Calculations on the (311) surface of Co (space group Fm-3m) (13.8 Å film) with RPBE yield a work function Φ of 4.31 eV. Experimentally, Co (fcc, Fm-3m) has a work function of 5 eV.
With LDA, we obtain for a (010)-oriented Pd2CoHf3Ge3 surface (space group Amm2, no. 38) (11.8 Å thick film) a work function Φ of 3.72 eV.
Calculations on an In-on-Zn substitution in a sheet of Ga2ZnS4 (1 out of 4) with GGA-PBEsol yield a work function Φ of 3.72 eV.
Calculations on a (11-20)-oriented MnCrTe2 surface (space group P-3m1, no. 164) (6.1 Å thick film) with GGA-PBEsol yield a work function Φ of 4.26 eV.
Calculations on an As-on-Te substitution (site 3 of 6) in a sheet of BiSb3Te6 (1 out of 18) with r²SCAN yield a work function Φ of 4.74 eV.
Calculations on a (100)-oriented InSc5N6 surface (space group C2/m, no. 12) (4.8 Å thick film) with r²SCAN yield a work function Φ of 3.41 eV.
Calculations on a two-dimensional (2D) nanosheet of SnZrS2Se2 (space group Pm, no. 6) (3 monolayers) with PBE+D3(BJ) (remark: doubtful) yield a work function Φ of 6.00 eV.
Calculations on a (10-10)-oriented InTe surface (space group P63/mmc, no. 194) (7.5 Å thick film) with LDA yield a work function Φ of 4.81 eV.